CuN2RbTi [P-4m2, tetragonal] by DFT-HSE06 -> calculated direct gap Eg,dir 2.253 eV